In₇Pd₂Ca (space group I4/mmm), neutral antisite Ca on the Pd sublattice, periodic cell with 30 atoms; HSE06; DOS within ~0.4 eV of E_F: 0.328 states/eV per atom
(110)-oriented MnTlCs₂Cl₆ surface (space group Fm-3m), t_film = 14.9 Å; r²SCAN+rVV10; magnetic moment: 0.4 μB per atom
CaO₂ (calcium dioxide), (001)-cut slab, thickness of about 14 Å, with substitution of the outermost Ca by Mg; r²SCAN; E_vac − E_VBM: 5.3 eV
(110)-oriented AuMoV₂ surface (space group P4/mmm), t_film = 8.8 Å; HSE06; DOS within ~0.2 eV of E_F: 0.696 states/eV per atom
NiPdGe (space group P4/nmm), In substituting for Pd, with 25% indium; GGA-PBEsol; DOS within ~0.4 eV of E_F: 0.487 states/eV per atom
TiP2O6F2 (space group P-3m1), sheet, 2 layers; r²SCAN; computed bandgap: 2.9 eV
Ag₇Cu₂ (space group P-31m); HSE06; enthalpy of formation: 0.1 eV atom⁻¹
CuFeSb (space group P4/nmm), (100) surface, 9.6 Å film; HSE06 (remark: doubtful: it includes the strain energy of another functional's geometry); surface energy per unit area: 1.0 J/m²
Ga₃In₄BP₈ (space group P2); GGA-PBEsol; computed largest gap near E_F: 0.743 eV; computed occupied-unoccupied gap: 0.743 eV
Pb₄O₂SBr₂ (space group C2/m), atomically thin sheet, 1 ML; rVV10; E_vac − E_VBM: 5.6 eV
Sn₄GeS₄Se₆ (space group Cm), atomically thin sheet, 2L; HSE06+D3(BJ); electron effective mass m*: 0.36 m₀
SnGaZnSb₃ (space group Imm2), neutral vacancy on the Sb sublattice (next to 2 Sn and 2 Zn), periodic cell with 30 atoms; AM05; DOS within ~0.4 eV of E_F: 0.210 states/eV per atom
Co₄LaCa (space group F-43m), Ta substituting for Ca, 1 in every 4 substituted; GGA-PBEsol; unit-cell parameter a: 7.053 Å; average bond length at the dopant site (16 nearest neighbors): 2.865 Å; relative change in volume per atom: -2.165 %
MoWTe₄ (space group Cmm2), atomically thin sheet, 2L; HSE06; conduction band minimum below the vacuum level: 3.6 eV
Ir₆Hf₅Mg (space group C2/m), Ru substituting for Ir (next to 6 Hf, 4 Ir and 2 Mg), 1 in every 12 substituted; r²SCAN; unit-cell parameter a: 8.298 Å; b-axis lattice constant: 13.16 Å; c: 4.394 Å; average bond length at the dopant site (12 nearest neighbors): 2.905 Å; relative change in volume per atom: -0.103 %
Sc₄P₃Te (space group P6₃/mmc), Ta substituting for Sc (3-fold site), with 12.5% tantalum; r²SCAN; unit-cell parameter a: 3.809 Å; c: 25.25 Å; average bond length at the dopant site (3 nearest neighbors): 2.499 Å; relative change in volume per atom: -2.178 %